Simulation summary

r²SCAN run on Mg5Rh4Au (P4/mmm) finished: interband ε_2 at 0.5 eV = 67, interband ε_2 at 0.75 eV = 37, interband ε_2 at 1 eV = 26, interband ε_2 at 1.25 eV = 19, interband ε_2 at 1.5 eV = 19, interband ε_2 at 2 eV = 14
r²SCAN run on Sr3AgAl3Ge2 (P-62m) finished: ratio of absorption cross-section to particle volume for a small sphere suspended in water at wavelengths of 400 to 700 nm = 16 μm²/μm³, ratio of absorption cross-section to particle volume for a small sphere suspended in water at wavelengths of 700 to 1350 nm = 4.1 μm²/μm³
r²SCAN run on monoclinic LiSr2AtO6 (C2/m) finished: mean Li Bader volume = 3.1 Å3, mean Sr Bader volume = 16.5 Å3, mean At Bader volume = 10.7 Å3, mean O Bader volume = 14.4 Å3
r²SCAN run on orthorhombic FeGeO (Amm2) finished: N(E_F) = 0.27 per eV per atom
r²SCAN run on FeCoRh6 (P4/mmm) finished: reflectance at a wavelength of 450 nm = 73 %, reflectance at a wavelength of 550 nm = 75 %, reflectance at a wavelength of 633 nm = 75 %, reflectance at a wavelength of 650 nm = 75 %
r²SCAN run on Pd9In2Bi (P4/mmm) finished: per-atom electron population of the occupied Pd(4d) states = 9.4, occupied Pd 4d band centre relative to E_F = -2.49 eV, per-atom electron population of the occupied In(5s) states = 1.1, occupied In 5s band centre relative to E_F = -5.87 eV, per-atom electron population of the occupied In(5p) states = 1.9, occupied In 5p band centre relative to E_F = -3.59 eV
r²SCAN run on tetragonal Rh3InGa2 (P4/mmm) finished: ΔH_f = -0.7 eV per atom
r2SCAN+rVV10 run on cubic Ir4SnBi12 (Im-3) finished: density of states at the Fermi level with spin-orbit coupling = 0.31 per eV per atom